At the DFT-PBEsol level, ordered W₀.₆Mo₀.₄ (space group Fmmm) ((100) biaxial strain, ε_∥ = -3.6%, ε_⊥ = 0) shows a mean nearest-neighbour (NN) spacing of 2.658 Å, a shortest center-to-vertex distance in the Mo coordination polyhedron of 2.657 Å and a longest Mo–X distance (X = first-shell neighbor) of 2.660 Å.